Calculated properties

| Formula | Space group | Method | Electrons per atom (filled shells, La 5d) | Band centre from the Fermi level (filled shells, La 5d) [eV] | Electrons per atom (filled shells, La 4f) | Band centre from the Fermi level (filled shells, La 4f) [eV] | Electrons per atom (filled shells, Zn 3d) | Band centre from the Fermi level (filled shells, Zn 3d) [eV] |
|---|---|---|---|---|---|---|---|---|
| LaZnIn2 | Cmcm | r2SCAN | 2.4 | -2.16 | 0.1 | -1.46 | 9.9 | -7.62 |